DFT results

A neutral Sn vacancy in α-SnSe (space group Pnma) (Sn-rich) was studied in r2SCAN+rVV10, where its unrelaxed formation energy equals 2.25 eV and its change of net moment equals 0.0 μB.

A neutral Te vacancy in HgCd7Te8 (space group F-43m) (site 16e at 0.87 0.87 0.87, Te-rich) was studied in r2SCAN+rVV10 (remark: ends as Hg on Te's site beside a vacancy of Hg), where its unrelaxed formation energy equals 3.40 eV and its change of net moment equals 0.0 μB.

A neutral O vacancy in YAG (Y3Al5O12) (space group Ia-3d) (O-rich) was studied in DFT (r2SCAN), where its unrelaxed formation energy equals 7.13 eV and its change of net moment equals 0.0 μB.

A neutral B vacancy in Mg<sub>2</sub>Rh<sub>5</sub>GaB<sub>2</sub> (space group P4/mbm) (μ_B at the B-rich limit) was studied in DFT (r2SCAN), where its unrelaxed formation energy equals 2.07 eV and its change of net moment equals 0.0 μB.

Within r2SCAN+rVV10, a neutral Y vacancy in Y<sub>3</sub>ScSb<sub>2</sub> (space group Ibam) (4a position, fractional coordinates 0, 0, 0.25, yttrium-rich environment) is found to have a unrelaxed formation energy of 1.42 eV and a change of net moment of -1.9 μB.

Within r2SCAN+rVV10, a neutral Ba vacancy in BaZnBi<sub>2</sub> (space group I4/mmm) (μ_Ba at the Ba-rich limit) is found to have a unrelaxed formation energy of 4.02 eV.

A neutral Ta vacancy in Ta<sub>5</sub>B<sub>6</sub> (space group Cmmm) (2a position, fractional coordinates 0, 0, 0, tantalum-rich environment) was studied in DFT (r2SCAN), where its unrelaxed formation energy equals 2.67 eV and its change of net moment equals 0.0 μB.

A neutral S vacancy in Nb<sub>21</sub>S<sub>8</sub> (space group I4/m) (8h site at (0.06, 0.14, 0), S-rich conditions) was studied in DFT (r2SCAN), where its unrelaxed formation energy equals 3.89 eV and its change of net moment equals 0.0 μB.

Within DFT (r2SCAN), a neutral O vacancy in magnesium dimolybdate (space group P2<sub>1</sub>/c) (4e (0.2, 0.62, 0.91), O-rich environment) is found to have a unrelaxed formation energy of 5.34 eV and a change of net moment of 0.0 μB.

A neutral Ge vacancy in antifluorite Mg2Ge (space group Fm-3m) (Ge-rich) was studied in DFT (r2SCAN), where its unrelaxed formation energy equals 3.13 eV and its change of net moment equals 0.0 μB.

Within DFT (r2SCAN), a neutral La vacancy in RbLaO<sub>2</sub> (space group R-3m) (μ_La at the La-rich limit) is found to have a unrelaxed formation energy of 13.88 eV and a change of net moment of 1 μB.

Within DFT (r2SCAN), a neutral S vacancy in ErSF (space group P4/nmm) (S-rich) is found to have a unrelaxed formation energy of 4.46 eV and a change of net moment without 4f moments of 0.1 μB.